{"formula": "ordered Hf0.5Ti2.5WC4", "sg": "#12", "case": "neutral Ti vacancy (site 1 of 3), 32-atom cell", "xc": "GGA-PBE", "density of states within about 0.4 eV of the Fermi level [states/eV per atom]": 0.294}
{"formula": "In3Ga3AsPSb4", "sg": "Cm", "xc": "PBE+D3(BJ)", "remark": "doubtful: it includes the strain energy of another functional's geometry", "energy of mixing from In3Ga3As2Sb4 and In3Ga3P2Sb4 in the Cm structure [meV/atom]": 2.582}
{"formula": "ordered MgTe0.5S0.5", "sg": "#123", "xc": "GW (G0W0@PBE)", "theoretical band gap [eV]": 1.84}
{"formula": "YCl3", "sg": "C2/m", "case": "sheet, 2 layers", "xc": "r²SCAN+D3(BJ)", "ionization potential [eV]": 8.65}